## In8AlGaP6Sb4 (space group C2, monoclinic), shear strain of +1.5% between the [100] and [010] directions
DFT-r2SCAN results
energy relative to the unstrained cell: 0.751 meV/atom
shear stress: 0.571 GPa

## TaPt6Sn (space group P4/mmm, tetragonal), biaxially strained by -3% in the (001) plane
PET-OMat-S (machine-learned potential) results
energy relative to the unstrained cell: 28.85 meV/atom
mean in-plane stress, positive in tension: -10.01 GPa

## Ga3AlPAs3 (space group Pmm2, orthorhombic), uniaxial strain ε = -1.5% along [100]
GFN1-xTB (tight binding) results
energy relative to the unstrained cell: 1.297 meV/atom
uniaxial stress, positive in tension: -1.210 GPa

## Cd2Al2SiGeO8F2 (space group C2, monoclinic), uniaxial strain ε = -2.4% along [010]
PET-OMAD-S (machine-learned potential) results
energy relative to the unstrained cell: 4.613 meV/atom
uniaxial stress, positive in tension: -5.591 GPa

## TaAs2 (space group C2/m), +2% biaxial strain in the (001) plane, other dimensions held
DFT-r2SCAN results
energy relative to the unstrained cell: 14.86 meV/atom
mean in-plane stress, positive in tension: 6.336 GPa

## Fe2CoNi5 (space group Pmmm, orthorhombic), uniaxial strain ε = -2.4% along [001]
MEAM (force field) results
energy relative to the unstrained cell: 3.808 meV/atom
uniaxial stress, positive in tension: -4.434 GPa

## SrCaMg4O6 (space group C2/m, monoclinic), biaxially strained by +1% in the (001) plane
rigid-ion Morse (force field) results
energy relative to the unstrained cell: 1.703 meV/atom
mean in-plane stress, positive in tension: 2.251 GPa

## Nb4VRh5 (space group P4/mmm), -1.5% biaxial strain in the (001) plane
PET-OMat-S (machine-learned potential) results
energy relative to the unstrained cell: 6.181 meV/atom
mean in-plane stress, positive in tension: -4.413 GPa